Calculated properties

| Formula | Space group | Case | Method | DFT-RPBE adsorption energy E$_{ads}$ of O [eV] | ΔE$_{ads}$(CO) at the RPBE level [eV] | RPBE adsorption energy difference ΔE_O − ΔE_CO [eV] |
|---|---|---|---|---|---|---|
| LiCu2Sn | P63/mmc | (11-20) surface | RPBE | -0.15 | -0.53 | 0.37 |
| (1 3 1) orthorhombic ScWB$_{3}$ surface | No. 63 | - | RPBE | -2.29 | -1.58 | -0.71 |